First-principles data

sinoite (Si2N2O), antisite nitrogen on the oxygen sublattice, charge +1, Cs symmetry, atom: the defect's N, with 2 Si as neighbours by r2SCAN -> Si–N–Si valence angle 159 degrees